Ga4Al2P3As3 in Pm by r2SCAN+D3(BJ) => theoretical band gap 1.6 eV
ε-Au3In, biaxially strained by +2.25% in the (001) plane by SOGGA => theoretical band gap 0.0 eV
LiBaCa3B3N6 in R-3m by HSE => theoretical band gap 3.9 eV
Ge2SeTe in Pmn21, biaxially strained by +2.4% in the (010) plane by evGW0@r2SCAN => theoretical band gap 1.2 eV
Tl2SCl4Br2 in I4/mmm, lattice fixed to that of Tl2SeCl4Br2 by GGA-PBEsol => theoretical band gap 1.7 eV
Ta2Mn3Al in Cmmm, (001) plane strained biaxially by +2.4%, remaining dimensions unchanged by r²SCAN => theoretical band gap 0.0 eV
Si7C in Pm, under 10 GPa by GGA-PBEsol => theoretical band gap 0.0 eV
V2Ir3Ag in P4/mmm by GGA-PBEsol => theoretical band gap 0.0 eV
FePd4Pt4 in C2/m, on the lattice of FePd4Ni4 by HSE => theoretical band gap 0.0 eV
Fe2CoMn3 in P2/m, (010) plane strained biaxially by -1.5%, remaining dimensions unchanged by HSE => theoretical band gap 0.0 eV
Ti5MoRh4 in P4/mmm by r2SCAN+rVV10 => theoretical band gap 0.0 eV
BaHg2P2 in P-3m1 by MGGAC (remark: doubtful: the gap is so narrow that the bands may be crossed or inverted) => theoretical band gap 0.1 eV